[r2SCAN] interstitial C at the Σ9 (221)[1-10] symmetric tilt grain boundary in fluorite CoSi2, most stable interstitial site, one solute atom per 1.27 nm² (remark: not checked against measurements; it's nearly two separate defects in one place): segregation energy from its most stable form, which pushes one Co off its site into an interstice, in bulk CoSi2 (negative if bound) = -0.46 eV